Calculated properties

Crystal & Case & Functional & Remark & Local s spin magnetization inside the PAW sphere [electrons] & Spin-up minus spin-down p occupancy of the atom's PAW sphere [electrons] & Spin-up minus spin-down d occupation in the atom's PAW sphere [electrons] \\
\hline
low-density a-InGaZnO₄ (ρ = 4.75 g/cm³) & In atom (neighbours O at 2.11, 2.11, 2.12 and 2.13 Å; H at 1.89 Å; nearest metal Zn at 3.09 Å; 1.89 Å from the defect) at an O vacancy holding one H (charge 0; as H on metal; the missing O was bonded to 2 In and 1 Ga; nearest metals Ga at 1.7 Å, In at 1.9 Å, Ga at 3.3 Å, In at 3.4 Å and Zn at 3.7 Å) & LAK on r2SCAN geometries & a learned potential made the glass; this form is never the stable one in HSE06 & 0.003 & 0.004 & 0.001 \\